| Compound | Case | Functional | Remark | Result |
|---|---|---|---|---|
| Ir_i in amorphous SrTiO<sub>3</sub> | in charge state 0, mean value across supercells | HSE06 on r²SCAN geometries | not checked against measurements; a learned potential made the glass | barrier to migrate 10 Å from its lowest site 1.92 eV |
| a single Sn adatom at an A step (with a square microfacet) of Ag(111) | - | transition-state theory on r²SCAN+rVV10 | this method missed its lab check on barriers | rate per path of descending the step by a hop (25 °C) 2800 s⁻¹; rate per path of descending the step by a hop (100 °C) 160000 s⁻¹; rate per path of descending the step by a hop (250 °C) 1.5e+07 s⁻¹; rate per path of descending the step by a hop (400 °C) 1.8e+08 s⁻¹ |
| amorphous InGaZnO<sub>4</sub> with 6.9 × 10¹⁴ OH groups/cm² | reaction O-H* + HfCp(NMe2)3 → O-Hf(C5H5)(NMe2)2* + HNMe2 (first ligand exchange), lateral cell size 1.16 nm² | rev-vdW-DF2//r²SCAN+rVV10 | r2SCAN+rVV10 missed its lab check on barriers; a barrierless path may exist; a higher saddle may lie on the way; one patch of a glass that a learned potential made | activation barrier (from the adsorbed state) 1.18 eV; transition-state energy (relative to the separated reactants) -1.05 eV; reverse barrier (from the adsorbed products) 0.91 eV; overall barrier (largest rise from any state to a later one, desorption included) 1.18 eV |
| reaction of HCl with Se(GeH<sub>3</sub>)(GeH<sub>2</sub>OH) in water to give SeH(GeH<sub>3</sub>) and GeH<sub>2</sub>Cl(OH) | un-ionized molecules at 1 M in pure water, without explicit solvation | ωB97M-V/C-PCM//B3LYP-D4 | checked against only a few measurements | Gibbs energy of reaction at 25 °C -19.6 kJ/mol |